compound	symmetry	system	theory	remark	result	lab value
Fe2PtPdNi2	No. 123	-	PBEsol	-	volume 12 Å³ per atom	-
RbKMgSnTe4	No. 23	-	HSE06	-	calculated bandgap 1.8 eV	-
CsMg3CdP3	No. 25	on the lattice of CsMg3CdAs3	r²SCAN+D3(BJ)	doubtful	direction-averaged hole mass mh (harmonic mean) 1.215 m_e	-
MnTe	P4/nmm	on the lattice of CoTe	r²SCAN+rVV10	-	electronic DOS in a window of about ±0.2 eV centered on the Fermi energy 1.079 states/eV per atom; mean carrier speed at the Fermi energy 2.988 10⁵ m/s; electron spin polarization in an energy window around EF -42.03 %; largest local magnetic moment (spin contribution) 3.108 μB	unstrained MnTe (NiAs type, P63/mmc): ordered moment 5 μB (for Mn)
CaBaTi2O6	No. 99	-	r²SCAN	doubtful	direction-averaged hole mass mh (harmonic mean) 1.475 m_e	-
CsVBr6	No. 216	-	optPBE-vdW	-	volume 37 Å³ per atom	-
VMn2Ge	P4/mmm	on the lattice of VMn2Si	LDA	-	electronic DOS in a window of about ±0.2 eV centered on the Fermi energy 0.890 states/eV per atom; mean carrier speed at the Fermi energy 2.368 10⁵ m/s; electron spin polarization in an energy window around EF -33.36 %; largest local magnetic moment (spin contribution) 0.405 μB	-
cubic K3ScF6	No. 225	-	r²SCAN	-	median energy of optical transitions 15.08 eV	-
WAu5Pd2	No. 69	-	MACE-MPA-0 (machine-learned potential)	-	Voigt–Reuss–Hill shear modulus 39.59 GPa; E_VRH 109.0 GPa; Poisson's ratio (Voigt–Reuss–Hill average) 0.376; longitudinal sound velocity vl (polycrystalline) 3.457 km/s; polycrystalline transverse sound velocity 1.539 km/s; Debye characteristic temperature from elastic data 200.5 K	-
Co4ZnIn3	No. 123	-	PBEsol	-	elastic stiffness c33 214.1 GPa; elastic stiffness c44 99.37 GPa; Poisson's ratio (Voigt–Reuss–Hill average) 0.313; longitudinal sound velocity vl (polycrystalline) 5.090 km/s; polycrystalline transverse sound velocity 2.657 km/s; Debye characteristic temperature from elastic data 369.9 K	-
Sn3Mn3Se2Te4	No. 156	-	HSE06	doubtful: it includes the strain energy of another functional's geometry	formation enthalpy -0.4 eV per atom	-
Rb3RhClF5	No. 8	-	PBEsol	-	calculated bandgap 1.9 eV	-